Simulation summary

crystal  symmetry  case  functional  remark  result  expt.
CdS (cadmium sulphide)  I-4m2, No. 119  neutral Cd vacancy (V(Cd)), S-rich chemical potentials, 32 atoms per supercell, biaxial ε_∥ = -0.5% in (001)  SevenNet-0 (machine-learned potential)  -  formation enthalpy 2.3 eV  -
NbAlN2Br2  Pm, No. 6  ultrathin sheet, 2L  WC  -  electron affinity 4.6 eV  -
fcc copper  -  neutral interstitial N atom (N(i)), cell size N_atoms = 27  PBE+D3  -  electronic density of states near the Fermi level (within about 0.4 eV) 0.310 states/eV per atom  -
Cd2In3GaO8  R-3m  neutral Ga-on-In antisite, 28-atom cell, from the pure elements  PBE+D3(BJ)  doubtful: it includes the strain energy of another functional's geometry  formation enthalpy -0.8 eV  -
Sn2NiCo2S2  C2/m, No. 12  -  GGA-PBEsol  -  net magnetic moment μ 0.0 Bohr magnetons per atom  -
BaAg2SnSe4  I222  (010) surface, 11.1 Å film  AM05  doubtful: it includes the strain energy of another functional's geometry  E_surf 0.2 J/m²  -
PbSnI4  P2/m, No. 10  -  PBE+D3(BJ)  -  static dielectric constant 19  -
Sc4In3N7  P-1  O substituting for N (next to 3 In and 3 Sc), 1 in 14  SevenNet-l3i5 (machine-learned potential)  -  ΔE_sub -2.6 eV  -
MoNbSe3Te  P3m1, No. 156  neutral Se vacancy (V(Se)) (site 2 of 3), 24-atom supercell, referenced to the pure elements  MACE-MPA-0 (machine-learned potential)  doubtful: it includes the strain energy of another functional's geometry  formation enthalpy 2.5 eV  -
LaSb2  Cmce  neutral H interstitial, 24-atom cell  GGA-PBE  -  maximum atomic displacement in the host lattice 0.467 Å  -
Ni2Fe3  Fmmm, No. 69  -  GGA-PBEsol  -  electronic density of states near the Fermi level (within about 0.2 eV) 1.011 states/eV per atom; spin polarization near E_F -17.55 %; highest spin moment of any atom 2.403 Bohr magnetons  Fe0.6Ni0.4 (alloy, Fm-3m): ordered moment 2.44 μB (polycrystal, for Fe, 298 K, disordered, neutron scattering)
CoPt  -  (11-20) film, about 8 Å thick ({110} on the underlying cubic axes), with Ir for the outermost Co  r²SCAN  -  work function φ 5.1 eV  -
CaC2-type barium peroxide  -  (001)-oriented surface, 6.9 Å slab  GGA-PBE  -  ionization energy 4.4 eV  -
ordered SnSTe0.75Se0.25  -  ultrathin sheet  PET-OMAD-S (machine-learned potential)  -  formation enthalpy -0.2 eV/atom  -
H2MnO2  -  neutral Mn vacancy (V(Mn)) in a sheet, cell size N_atoms = 35  r2SCAN+rVV10  not the ground state  electron affinity 2.4 eV  -
ordered ZnS0.5Se0.25Te0.25  Pm, No. 6  neutral antisite S on the Se sublattice (S(Se)), 32-atom supercell, referenced to the pure elements  SevenNet-l3i5 (machine-learned potential)  -  formation enthalpy -0.1 eV  -